| Formula | Space group | Case | Method | Strain normal to the (001) plane [%] |
|---|---|---|---|---|
| tetragonal GaAlAs$_2$ | P-4m2, no. 115 | under biaxial strain of -3% in the (001) plane | PBEsol | 2.815 |
| LiBGeO4 | I-4 | +1.2% biaxial strain in the (001) plane | PBEsol | -1.182 |
| tetragonal SiGe$_5$N$_8$ | I-4, no. 82 | under biaxial strain of +2% in the (001) plane | PBE | -2.075 |
| tetragonal SmPtSi$_3$ | I4mm, no. 107 | under biaxial strain of -1.5% in the (001) plane | PBE | 1.352 |